Simulation summary

DFT (r2SCAN) predicts that Mg8PdPt2 (C2/m) (remark: the crystal is unstable) has a ΔE for loss of Mg(s) of -0.26 eV per Mg atom.